Simulation summary

[r2SCAN meta-GGA] Ho5Fe18CoAs12 in P-62m (remark: 4f moments left out): largest site-resolved magnetic moment = 3.20 Bohr magnetons, saturation magnetization = 0.00 T, absolute spin polarisation at the Fermi level = 0.00 %, energy of the lowest non-ferromagnetic order relative to the ferromagnetic state = -37 meV per magnetic atom
[r2SCAN+U] Bi2FeInO6 in R3: largest site-resolved magnetic moment = 3.96 Bohr magnetons, saturation magnetization = 0.00 T, energy of the lowest non-ferromagnetic order relative to the ferromagnetic state = -14 meV per magnetic atom
[r2SCAN+U] La₃TaV₂O₉ in P2₁/c, No. 14: largest site-resolved magnetic moment = 2.08 Bohr magnetons, saturation magnetization = 0.00 T, energy of the lowest non-ferromagnetic order relative to the ferromagnetic state = -40 meV per magnetic atom
[r2SCAN meta-GGA] ordered Hf₀.₅Ti₀.₅Ta₁.₅Nb₁.₅ in R-3m, No. 166 (remark: the magnetic order is undecided): largest site-resolved magnetic moment = 0.49 Bohr magnetons, saturation magnetization = 0.06 T, absolute spin polarisation at the Fermi level = 6 %, energy of the lowest non-ferromagnetic order relative to the ferromagnetic state = 5 meV per magnetic atom
[r2SCAN meta-GGA] Ti₇Ta in Amm2, No. 38 (remark: the magnetic order is undecided): largest site-resolved magnetic moment = 0.48 Bohr magnetons, saturation magnetization = 0.00 T, absolute spin polarisation at the Fermi level = 0.00 %, energy of the lowest non-ferromagnetic order relative to the ferromagnetic state = -3.9 meV per magnetic atom
[HSE06+D3] Na₂VTe₂ in R-3m, No. 166 (remark: the magnetic order is undecided): largest site-resolved magnetic moment = 2.73 Bohr magnetons, saturation magnetization = 0.28 T, energy of the lowest non-ferromagnetic order relative to the ferromagnetic state = 0.0 meV per magnetic atom
[r2SCAN meta-GGA] GdRuBe₂B₂ in Pbam, No. 55: largest site-resolved magnetic moment = 6.99 Bohr magnetons, saturation magnetization = 1.13 T, absolute spin polarisation at the Fermi level = 19 %, energy of the lowest non-ferromagnetic order relative to the ferromagnetic state = 6 meV per magnetic atom
[r2SCAN+U] CoCr(BO₃)₂ in P2/c, No. 13: largest site-resolved magnetic moment = 2.43 Bohr magnetons, saturation magnetization = 0.00 T, energy of the lowest non-ferromagnetic order relative to the ferromagnetic state = -4 meV per magnetic atom